First-principles data

[r²SCAN+rVV10] triclinic C10H8Cl2N2S2Si (space group P-1): field gradient Vzz (Si) = -1.80 ×10²¹ V/m², field gradient's asymmetry (Si) = 0.21
[r²SCAN+rVV10] monoclinic Na2HfSnTe4 (space group P2/m): field gradient Vzz (Hf) = -13.1 ×10²¹ V/m², field gradient's asymmetry (Hf) = 0.06, quadrupole coupling size (Hf) = 1064 MHz, highest NQR line (Hf) = 228 MHz, field gradient Vzz (Sn) = 1.89 ×10²¹ V/m², field gradient's asymmetry (Sn) = 0.23
[r2SCAN meta-GGA] Mn5Ge (space group Cmmm): field gradient Vzz (Ge) = 2.23 ×10²¹ V/m², field gradient's asymmetry (Ge) = 0.38, quadrupole coupling size (Ge) = 10.6 MHz, highest NQR line (Ge) = 1.74 MHz
[r²SCAN+rVV10] monoclinic Na2SnSe3 (space group P2_1/c): field gradient Vzz (Sn) = 11.7 ×10²¹ V/m², field gradient's asymmetry (Sn) = 0.88
[r²SCAN+U] monoclinic AgPuRuO6 (space group C2/c): field gradient Vzz (Ag) = -4.04 ×10²¹ V/m², field gradient's asymmetry (Ag) = 0.48, field gradient Vzz (Ru) = -4.21 ×10²¹ V/m², field gradient's asymmetry (Ru) = 0.06, quadrupole coupling size (Ru) = 46.9 MHz, highest NQR line (Ru) = 14.1 MHz
[r2SCAN meta-GGA] orthorhombic NaCaPt2P2 (space group Pmc2_1): field gradient Vzz (Na) = -0.29 ×10²¹ V/m², field gradient's asymmetry (Na) = 0.46, quadrupole coupling size (Na) = 0.724 MHz, highest NQR line (Na) = 0.374 MHz, field gradient Vzz (Ca) = -2.89 ×10²¹ V/m², field gradient's asymmetry (Ca) = 0.04
[r2SCAN meta-GGA] monoclinic RbY(SO4)2 (space group P2/c): field gradient Vzz (S) = -2.96 ×10²¹ V/m², field gradient's asymmetry (S) = 0.95, quadrupole coupling size (S) = 4.97 MHz, highest NQR line (S) = 2.84 MHz
[r2SCAN meta-GGA] tetragonal MgPd2Al (space group P4/mmm): field gradient Vzz (Mg) = -0.16 ×10²¹ V/m², field gradient's asymmetry (Mg) = 0.00, quadrupole coupling size (Mg) = 0.773 MHz, highest NQR line (Mg) = 0.232 MHz, field gradient Vzz (Pd) = 1.15 ×10²¹ V/m², field gradient's asymmetry (Pd) = 0.00